{"compound": "a-InGaZnO4 obtained at a quenching rate of 270 K ps⁻¹", "system": "O atom (bonded to 3 In and 1 Zn; 2.78 Å from the defect) at interstitial H (charge -1; as a hydroxyl; nearest metals In at 2.4 Å, In at 2.6 Å, Zn at 2.6 Å, Zn at 2.8 Å and Ga at 2.9 Å)", "method": "DFT-r2SCAN", "remark": "such values missed their lab check; a learned potential made the glass; it may ionize in a larger cell; metals trap two of the electrons, and in HSE06 such forms are almost never as stable as charge +1; includes a lasting rearrangement of the glass", "oxygen-17 quadrupolar coupling C_Q [MHz]": 3.77, "asymmetry ηQ of the quadrupole coupling tensor": 0.34}